At the r2SCAN+rVV10 level, the tetragonal Zn₂GeSiP₄(101) surface (space group I4̄, tetragonal) shows a surface energy of 1.15 J/m2.
At the r2SCAN+rVV10 level, the (10-14) surface of Sr2AsCl (space group R-3m) shows a surface energy of 0.51 J/m2.
At the r2SCAN+rVV10 level, the triclinic In₅PbSb₃Te(110) surface (space group P1, triclinic) shows a surface energy of 0.54 J/m2.
According to r2SCAN meta-GGA, the monoclinic Zr₆Co₂N(310) surface (space group C2/m, monoclinic) has a surface energy of 1.79 J/m2.
According to r2SCAN+rVV10, the (110) surface of SnS2O6F2 (space group P21/c) has a surface energy of 0.26 J/m2.
At the r2SCAN meta-GGA level, the rhombohedral Ca₃ZnO₄(112̄0) surface (space group R3̄c, rhombohedral) shows a surface energy of 0.87 J/m2.
At the r2SCAN meta-GGA level, the monoclinic Sr₂ScSbO₆(111̄) surface shows a surface energy of 1.33 J/m2.
At the r2SCAN meta-GGA level, the tetragonal Ga₂SnTe(210) surface (space group P4̄m2, tetragonal) shows a surface energy of 0.49 J/m2.
At the r2SCAN meta-GGA level, the tetragonal PbZr₂O₂(102) surface (space group I4/mmm, tetragonal) shows a surface energy of 1.02 J/m2.
According to r2SCAN+rVV10, the rhombohedral NaGe₃SbTe₅(112̄0) surface (space group R3m, rhombohedral) has a surface energy of 0.46 J/m2.
According to r2SCAN+rVV10, the monoclinic Ta₁₂WO₃₃(201̄) surface (space group C2, monoclinic) (remark: may be polar) has a surface energy of 1.40 J/m2.
According to DFT-LDA, the orthorhombic ScGe₂(131) surface (space group Cmcm, orthorhombic) has a surface energy of 1.34 J/m2.
According to r2SCAN meta-GGA, the trigonal La₂GdO₃(0001) surface (space group P3̄m1, trigonal) has a surface energy of 1.01 J/m2.
According to GGA-PBEsol, the cubic TaGe(201) surface (space group P2₁3, cubic) has a surface energy of 2.19 J/m2.
According to r2SCAN meta-GGA, the (114) surface of Be2SnSiAs4 (space group I-4) (remark: may be polar) has a surface energy of 0.98 J/m2.
According to r2SCAN+U, the orthorhombic BiMnInO₅(001) surface (space group Pbam, orthorhombic) (remark: may be polar) has a surface energy of 1.47 J/m2.
According to r2SCAN meta-GGA, the orthorhombic KNa₂GaO₃(010) surface (space group Pnma, orthorhombic) has a surface energy of 0.81 J/m2.
According to r2SCAN+rVV10, the orthorhombic SrYCuS₃(012) surface (space group Pnma, orthorhombic) has a surface energy of 0.87 J/m2.
At the r2SCAN meta-GGA level, the orthorhombic Pd₂Se(301) surface (space group Pnma, orthorhombic) shows a surface energy of 0.56 J/m2.
According to r2SCAN meta-GGA, the tetragonal Ba₇Bi₃O₂(101) surface (space group I4/mmm, tetragonal) (remark: perhaps lowered by a distortion) has a surface energy of 0.46 J/m2.
At the r2SCAN meta-GGA level, the tetragonal Cu₄MnS₄(112) surface (space group I4̄2m, tetragonal) shows a surface energy of 0.47 J/m2.
At the r2SCAN+U level, the 4H-SrMnO₃(101̄2) surface (space group P6₃/mmc, hexagonal) shows a surface energy of 1.33 J/m2.
At the r2SCAN meta-GGA level, the orthorhombic TbDy₂Pd(110) surface (space group Pnma, orthorhombic) shows a surface energy of 1.14 J/m2.
At the r2SCAN meta-GGA level, the orthorhombic Tb₂TeS₂(301) surface (space group Pnma, orthorhombic) shows a surface energy of 0.62 J/m2.
At the r2SCAN meta-GGA level, the orthorhombic V₁₂CrSi₃(001) surface (space group Pmmm, orthorhombic) shows a surface energy of 2.59 J/m2.
At the r2SCAN+rVV10 level, the hexagonal LiAcBi(112̄2) surface (space group P6̄m2, hexagonal) shows a surface energy of 0.93 J/m2.
At the r2SCAN meta-GGA level, the (0001) surface of DyTiSbO6 (space group P312) shows a surface energy of 1.29 J/m2.
At the r2SCAN meta-GGA level, the orthorhombic LiRa₃Ti₅Ta₃O₂₁(001) surface (space group Cmc2₁, orthorhombic) shows a surface energy of 1.12 J/m2.
According to r2SCAN meta-GGA, the (211) surface of BaSrZrSnO6 (space group F-43m) has a surface energy of 1.50 J/m2.
At the r2SCAN meta-GGA level, the (102) surface of LuTa3O9 (space group P21/m) shows a surface energy of 1.08 J/m2.
At the r2SCAN meta-GGA level, the orthorhombic PbZrO₃(010) surface (space group Amm2, orthorhombic) shows a surface energy of 1.17 J/m2.
According to r2SCAN meta-GGA, the CuInSnS₄ thiospinel(103) surface (space group Imma, orthorhombic) has a surface energy of 0.53 J/m2.